Calculated properties

Mo1 S1 Se1 [No. 164] by r2SCAN+rVV10 => cell volume per atom 19.5 Å3/atom